Simulation summary

1. Mn₂Fe₄AlIn₅ [I4/mmm]: GGA-PBEsol (remark: doubtful: the cell and its end members may not have kept one structure) alloy formation enthalpy from the P4/mmm parent compounds MnFe₂Al₃ and MnFe₂In₃ 28.76 meV/atom